## the reaction Ni(CH2CHCH2)(Cp)* + H* → Ni(Cp)* + CH3CHCH2* on Al-terminated NiAl(100)
r²SCAN+rVV10//rev-vdW-DF2 results
remark: the same calculation in rev-vdW-DF2 missed its lab check; no saddle was found on the path
energy of the proposed path's top above the separately adsorbed reactants: 0.88 eV

## step in which adsorbed HCOOH and adsorbed Cl react to give adsorbed HCOO and adsorbed HCl on Rh(100)
rev-vdW-DF2 results
remark: this method missed its lab check; freeing the products takes more than this barrier; probably too high; no saddle, and the path may rise further; a reactant or product has no intact minimum
energy of the proposed path's top above the separately adsorbed reactants: 1.03 eV

## reaction of adsorbed Al(N(CH3)2)3 with adsorbed RuF5 to give adsorbed Al(N(CH3)2)3F and RuF4 on the Al/Ru-terminated (110) surface of RuAl
optB88-vdW//rev-vdW-DF2 results
remark: the same calculation in rev-vdW-DF2 missed its lab check; the barrier may be far too high, as the top wasn't joined to the reactant; no saddle, as the path falls straight to the products; further bonds break past the saddle
energy of the proposed path's top above the separately adsorbed reactants: 0.27 eV

## step MoBr2* + H* → MoBr* + HBr* on tetragonal MoSi2(110) terminated by Mo/Si
RPBE//rev-vdW-DF2 results
remark: no saddle, and the path may rise further
energy of the proposed path's top above the separately adsorbed reactants: 1.88 eV